{"formula": "gaseous BMe2I", "case": "name: iododimethylborane", "xc": "binary-encounter-Bethe (BEB) theory on Hartree-Fock orbitals with an ωB97M-V threshold", "remark": "this method missed its lab check", "maximum total EI cross section [Å²]": 12.9}
{"formula": "N2O on the (111) face of fluorinated bixbyite Y2O3 with 3.1 bridging F/nm²", "case": "coverage 0.52 per nm², intact", "xc": "rev-vdW-DF2//r2SCAN+rVV10", "remark": "not checked against measurements", "electronic adsorption energy ΔE_ads, exothermic negative [eV]": -0.37}